With revTPSS, we obtain for 2H-aluminum nitride (10-10) (thickness t = 10.8 Å) a CBM depth below vacuum of 2.9 eV. As measured, AlN (P63mc) has an electron affinity of 1.9 eV.